formula	symmetry	functional	remark	energy relative to the I-42m structure [meV/atom]
Cu2ZnTiS4	I-4	r2SCAN	-	-1.23
defect chalcopyrite CdIn2Se4	-	PBE	-	-2.77
copper mercury tin sulfide Cu2HgSnS4	#82	PBE	-	2.19
BaSrZr2O6	Pmm2	vdW-DF-cx	doubtful: it includes the strain energy of another functional's geometry	13.21